magnesium cadmium zinc sulfide (Mg2CdZnS4) (I-42m, no. 121) | r2SCAN meta-GGA (remark: signs depend on the cell's orientation) | clamped-ion electro-optic coefficient r63 1.00 pm/V | clamped-ion electro-optic coefficient r41 1.03 pm/V
V3W(PO4)6 (P1, no. 1) | r²SCAN+U and HSE06 | largest thickness-shear coupling k² 1.4 % | largest effective e31 of a substrate-clamped film 0.46 C/m² | maximum piezoelectric energy-harvesting figure of merit (FOM) 2.0 GPa
rubidium copper sulfide (RbCu3S2) (C2/m, no. 12) | r2SCAN meta-GGA | Rb-projected mean phonon frequency 81 cm⁻¹ | Cu-projected mean phonon frequency 110 cm⁻¹ | S-projected mean phonon frequency 233 cm⁻¹
bismuth telluride (Bi8Te9) (R-3m, no. 166) | r²SCAN+rVV10 | Bi root mean square displacement (1D RMSD) at 0 K 0.039 Å | Te root mean square displacement (1D RMSD) at 0 K 0.041 Å
GdTa7O19 (P-6c2) | r2SCAN meta-GGA | mean linear thermal expansivity at 100 K 3.2 ppm/K | mean linear thermal expansivity at 200 K 4.8 ppm/K | mean linear thermal expansivity at 300 K 5.8 ppm/K | mean linear thermal expansivity at 400 K 6.4 ppm/K | mean linear thermal expansivity at 500 K 6.8 ppm/K | mean linear thermal expansivity at 700 K 7.1 ppm/K
RuIr3O8 (Immm) | r2SCAN meta-GGA | Ru root mean square displacement (1D RMSD) at 298 K 0.045 Å | Ir root mean square displacement (1D RMSD) at 298 K 0.043 Å | O root mean square displacement (1D RMSD) at 298 K 0.062 Å
nickel scandium oxide (Ni2Sc2O7) (Fd-3m, no. 227), conduction-band electrons | HSE06+SOC | thermoelectric power (TEP) at 300 K with doping of 1e+18 per cubic centimetre -540 μV K⁻¹ | thermoelectric power (TEP) at 300 K with doping of 1e+19 per cubic centimetre -343 μV K⁻¹ | thermoelectric power (TEP) at 300 K with doping of 1e+20 per cubic centimetre -161 μV K⁻¹ | thermoelectric power (TEP) at 300 K with doping of 1e+21 per cubic centimetre -48 μV K⁻¹
Cu4Al intermetallic (P2_13, no. 198) | r2SCAN meta-GGA | Cu root mean square displacement (1D RMSD) at 298 K 0.087 Å | Al root mean square displacement (1D RMSD) at 298 K 0.077 Å
MgHgO2 (R-3m), at 600 K | r2SCAN meta-GGA | frequency at 50% cumulative lattice thermal conductivity for 100 nm grains 106 cm⁻¹ | frequency at 90% cumulative lattice thermal conductivity for 100 nm grains 273 cm⁻¹
YF3 (P63/m), at 600 K | r2SCAN meta-GGA | single-grain lattice thermal conductivity κl (a axis, 100 nm grain) 2.3 W/m-K | phonon thermal conductivity in the b direction inside one 100 nm grain 2.3 W/m-K | intragrain lattice thermal conductivity along c for a grain size of 100 nm 4.2 W/m-K
Ag3In(AsO4)2 (C2/m, no. 12), conduction-band electrons | r²SCAN+SOC (remark: The undoped crystal's own electrons and holes change the coefficient by 10 μV/K or more up to 10¹⁸ per cm³ at 900 K, and the second set's often at heavier doping and lower temperature too. Those values hang on the gap, and on giving electrons and holes the same relaxation time. r2SCAN usually makes a gap too narrow. HSE06 gives these bands a gap of 2.00 eV) | thermoelectric power (TEP) at 600 K with doping of 1e+18 per cubic centimetre -433 μV K⁻¹ | thermoelectric power (TEP) at 600 K with doping of 1e+19 per cubic centimetre -241 μV K⁻¹ | thermoelectric power (TEP) at 600 K with doping of 1e+20 per cubic centimetre -85 μV K⁻¹
Y3ScS6 (P21/m), holes | HSE06+SOC | thermoelectric power (TEP) at 600 K with doping of 1e+18 per cubic centimetre 569 μV K⁻¹ | thermoelectric power (TEP) at 600 K with doping of 1e+19 per cubic centimetre 372 μV K⁻¹ | thermoelectric power (TEP) at 600 K with doping of 1e+20 per cubic centimetre 179 μV K⁻¹ | thermoelectric power (TEP) at 600 K with doping of 1e+21 per cubic centimetre 27 μV K⁻¹